DFT results

[DFT (r2SCAN)] tetragonal Ni2Pt6Ga [P4_2/mnm]: mean atoms-in-molecules (AIM) basin volume for Ni = 10.0 Å^3, mean atoms-in-molecules (AIM) basin volume for Pt = 16.3 Å^3, mean atoms-in-molecules (AIM) basin volume for Ga = 9.6 Å^3
[DFT (r2SCAN)] orthorhombic MoNiP2 [Pnma]: mean atoms-in-molecules (AIM) basin volume for Mo = 12.9 Å^3, mean atoms-in-molecules (AIM) basin volume for Ni = 10.1 Å^3, mean atoms-in-molecules (AIM) basin volume for P = 14.6 Å^3
[r2SCAN+U] tetragonal Fe2AlO4 [I-4m2]: mean atoms-in-molecules (AIM) basin volume for Fe = 8.0 Å^3, mean atoms-in-molecules (AIM) basin volume for Al = 3.7 Å^3, mean atoms-in-molecules (AIM) basin volume for O = 12.9 Å^3
[DFT (r2SCAN)] Sc4PtGaO [Cmcm]: mean atoms-in-molecules (AIM) basin volume for Sc = 11.6 Å^3, mean atoms-in-molecules (AIM) basin volume for Pt = 35.7 Å^3, mean atoms-in-molecules (AIM) basin volume for Ga = 32.8 Å^3, mean atoms-in-molecules (AIM) basin volume for O = 11.8 Å^3
[DFT (r2SCAN)] Mn11Pd21 [P4/mmm]: mean atoms-in-molecules (AIM) basin volume for Mn = 11.2 Å^3, mean atoms-in-molecules (AIM) basin volume for Pd = 16.7 Å^3
[DFT (r2SCAN)] tetragonal Ca2PtCu3Sn4 [P-4m2]: mean atoms-in-molecules (AIM) basin volume for Ca = 15.0 Å^3, mean atoms-in-molecules (AIM) basin volume for Pt = 26.5 Å^3, mean atoms-in-molecules (AIM) basin volume for Cu = 18.3 Å^3, mean atoms-in-molecules (AIM) basin volume for Sn = 25.7 Å^3
[DFT (r2SCAN)] tetragonal BaCu6P2 [P4/mmm]: mean atoms-in-molecules (AIM) basin volume for Ba = 25.8 Å^3, mean atoms-in-molecules (AIM) basin volume for Cu = 12.4 Å^3, mean atoms-in-molecules (AIM) basin volume for P = 21.9 Å^3
[DFT (r2SCAN)] hexagonal Hf6FeSn2 [P-62m]: mean atoms-in-molecules (AIM) basin volume for Hf = 18.0 Å^3, mean atoms-in-molecules (AIM) basin volume for Fe = 20.9 Å^3, mean atoms-in-molecules (AIM) basin volume for Sn = 28.6 Å^3
[DFT (r2SCAN)] Zr2Rh2Al [Immm]: mean atoms-in-molecules (AIM) basin volume for Zr = 14.7 Å^3, mean atoms-in-molecules (AIM) basin volume for Rh = 24.9 Å^3, mean atoms-in-molecules (AIM) basin volume for Al = 9.8 Å^3
[DFT (r2SCAN)] triclinic MgMoO4·H2O [P-1]: mean atoms-in-molecules (AIM) basin volume for Mg = 4.7 Å^3, mean atoms-in-molecules (AIM) basin volume for Mo = 10.9 Å^3, mean atoms-in-molecules (AIM) basin volume for O = 16.9 Å^3, mean atoms-in-molecules (AIM) basin volume for H = 1.9 Å^3
[r2SCAN+rVV10] triclinic C26H32N2O8 [P-1]: mean atoms-in-molecules (AIM) basin volume for C = 8.2 Å^3, mean atoms-in-molecules (AIM) basin volume for H = 5.8 Å^3, mean atoms-in-molecules (AIM) basin volume for O = 17.0 Å^3, mean atoms-in-molecules (AIM) basin volume for N = 14.3 Å^3
[r2SCAN+U] orthorhombic RbZnMoF6 [Imma]: mean atoms-in-molecules (AIM) basin volume for Rb = 29.6 Å^3, mean atoms-in-molecules (AIM) basin volume for Zn = 8.4 Å^3, mean atoms-in-molecules (AIM) basin volume for Mo = 13.0 Å^3, mean atoms-in-molecules (AIM) basin volume for F = 15.4 Å^3
[DFT (r2SCAN)] hexagonal Hf2PTe [P6_3/mmc]: mean atoms-in-molecules (AIM) basin volume for Hf = 14.5 Å^3, mean atoms-in-molecules (AIM) basin volume for P = 22.8 Å^3, mean atoms-in-molecules (AIM) basin volume for Te = 31.8 Å^3
[r2SCAN+rVV10] monoclinic ordered GeTe0.75S0.25 [P2/c]: mean atoms-in-molecules (AIM) basin volume for Ge = 20.2 Å^3, mean atoms-in-molecules (AIM) basin volume for Te = 33.0 Å^3, mean atoms-in-molecules (AIM) basin volume for S = 26.0 Å^3
[r2SCAN+rVV10] triclinic C13H10O5 [P-1]: mean atoms-in-molecules (AIM) basin volume for C = 9.3 Å^3, mean atoms-in-molecules (AIM) basin volume for H = 5.9 Å^3, mean atoms-in-molecules (AIM) basin volume for O = 17.1 Å^3
[DFT (r2SCAN)] orthorhombic MgPd2Au8 [Immm]: mean atoms-in-molecules (AIM) basin volume for Mg = 5.5 Å^3, mean atoms-in-molecules (AIM) basin volume for Pd = 15.4 Å^3, mean atoms-in-molecules (AIM) basin volume for Au = 19.7 Å^3
[r2SCAN+rVV10] C15H12Br2O [Cc]: mean atoms-in-molecules (AIM) basin volume for C = 10.5 Å^3, mean atoms-in-molecules (AIM) basin volume for H = 6.3 Å^3, mean atoms-in-molecules (AIM) basin volume for O = 17.3 Å^3, mean atoms-in-molecules (AIM) basin volume for Br = 37.2 Å^3
[DFT (r2SCAN)] tetragonal Ca2Pd4AuAs3 [P-4m2]: mean atoms-in-molecules (AIM) basin volume for Ca = 14.0 Å^3, mean atoms-in-molecules (AIM) basin volume for Pd = 20.1 Å^3, mean atoms-in-molecules (AIM) basin volume for Au = 22.2 Å^3, mean atoms-in-molecules (AIM) basin volume for As = 20.6 Å^3
[DFT (r2SCAN)] trigonal Nb10Ga6N [P-31m]: mean atoms-in-molecules (AIM) basin volume for Nb = 15.6 Å^3, mean atoms-in-molecules (AIM) basin volume for Ga = 17.5 Å^3, mean atoms-in-molecules (AIM) basin volume for N = 10.6 Å^3
[DFT (r2SCAN)] CaPdZnGe2 [I-4m2]: mean atoms-in-molecules (AIM) basin volume for Ca = 13.9 Å^3, mean atoms-in-molecules (AIM) basin volume for Pd = 21.1 Å^3, mean atoms-in-molecules (AIM) basin volume for Zn = 14.9 Å^3, mean atoms-in-molecules (AIM) basin volume for Ge = 21.5 Å^3
[DFT (r2SCAN)] cubic CrFe6Ge [Pm-3]: mean atoms-in-molecules (AIM) basin volume for Cr = 11.4 Å^3, mean atoms-in-molecules (AIM) basin volume for Fe = 12.0 Å^3, mean atoms-in-molecules (AIM) basin volume for Ge = 15.2 Å^3
[DFT (r2SCAN)] Cu6AgSn [P-6m2]: mean atoms-in-molecules (AIM) basin volume for Cu = 12.3 Å^3, mean atoms-in-molecules (AIM) basin volume for Ag = 16.2 Å^3, mean atoms-in-molecules (AIM) basin volume for Sn = 17.6 Å^3
[DFT (r2SCAN)] hexagonal LaZn2Ga [P6_3/mmc]: mean atoms-in-molecules (AIM) basin volume for La = 23.5 Å^3, mean atoms-in-molecules (AIM) basin volume for Zn = 18.8 Å^3, mean atoms-in-molecules (AIM) basin volume for Ga = 22.3 Å^3
[DFT (r2SCAN)] Na2ScF5 [Cmcm]: mean atoms-in-molecules (AIM) basin volume for Na = 8.7 Å^3, mean atoms-in-molecules (AIM) basin volume for Sc = 8.2 Å^3, mean atoms-in-molecules (AIM) basin volume for F = 17.7 Å^3